crystal, space group, functional, result
C9H6FNO2, P21/c, r2SCAN+rVV10, main component Vzz of the EFG tensor at N -4.92 ×10²¹ V/m²; EFG asymmetry (N) 0.36; N quadrupolar coupling magnitude 2.43 MHz; max. NQR freq. (N) 2.04 MHz; main component Vzz of the EFG tensor at F 27.5 ×10²¹ V/m²; EFG asymmetry (F) 0.17
Ir2CuZn8, Immm, r²SCAN, density of states at the Fermi level with spin-orbit coupling 0.33 per eV per atom; cohesive energy Ec including the spin-orbit interaction 2.73 eV per atom
BiAlV2O8, P-3m1, r2SCAN shifted to the HSE06 gap, direct absorption edge (α = 1 μm⁻¹) 4.09 eV; calculated absorption onset energy minus bandgap 0.18 eV; direct absorption edge (α = 10 μm⁻¹) 4.37 eV; direct-transition absorption coefficient α(589 nm) 0.00 per μm; ideal solar conversion efficiency of a 0.5 micron thick PV cell without phonon-assisted absorption 0.0 %
LaOs2Al2B, P4/mmm, r²SCAN, absorption cross section per unit volume of a small sphere in water from 400 to 700 nm 16 μm²/μm³; absorption cross section per unit volume of a small sphere in water from 700 to 1350 nm 7.3 μm²/μm³
Ni8Pt2Si, C2/m, r²SCAN, bulk elastic modulus 229 GPa
Tl(HF)2(AsF6), C2/m, r2SCAN+SOC, spin splitting of the valence band 0.00 meV; k-linear spin-splitting coefficient of the valence band 0.00 eV Å; energy separation of the spin-split conduction bands 0.00 meV; conduction-band spin-splitting coefficient α 0.00 eV Å
LiSn2IBr4, C2/m, r2SCAN+rVV10, centre of gravity of the occupied Br 4p states with respect to the top of the valence band -2.55 eV
HfZr2In, P4/mmm, r²SCAN, density of states at the Fermi level with spin-orbit coupling 0.77 per eV per atom